First-principles data

PBEsol+DMFT at 600 K with a fixed double counting, paramagnetic predicts that MnGa3 (Pm-3m) (double counting: fixed, bands: pbesol, kelvin: 600) has a gap in the paramagnetic DMFT spectral function of 0.0 eV, a largest long-time local moment (z component, paramagnetic DMFT) of 3.30 Bohr magnetons and a largest equal-time local moment along one axis in DMFT of 3.46 Bohr magnetons. PBEsol+DMFT at 600 K with a fixed double counting, paramagnetic gives Mn3FeAl4 (I4/mmm) (double counting: fixed, bands: pbesol, kelvin: 600) a gap in the paramagnetic DMFT spectral function of 0.0 eV, a largest long-time local moment (z component, paramagnetic DMFT) of 2.65 Bohr magnetons and a largest equal-time local moment along one axis in DMFT of 3.01 Bohr magnetons. PBEsol+DMFT at 600 K with a fixed double counting, paramagnetic predicts that V3GaN (Cmcm) has a gap in the paramagnetic DMFT spectral function of 0.0 eV, a DMFT mass enhancement 1/Z of 1.34, a Sommerfeld coefficient γ per formula unit from DMFT of 13.7 mJ/(mol K²), a largest equal-time local moment along one axis in DMFT of 1.86 Bohr magnetons and a largest long-time local moment (z component, paramagnetic DMFT) of 0.20 Bohr magnetons. r2SCAN+DMFT at 600 K with U = 8.3 eV, J = 0.7 eV and a fixed double counting, paramagnetic gives B20 CrSi (u: 8.3, j: 0.7, double counting: fixed, bands: r2scan, kelvin: 600) a gap in the paramagnetic DMFT spectral function of 0.0 eV, a largest long-time local moment (z component, paramagnetic DMFT) of 0.79 Bohr magnetons and a largest equal-time local moment along one axis in DMFT of 2.12 Bohr magnetons. Experiment gives CrSi (P213) a band gap of 0 eV (metallic, no gap).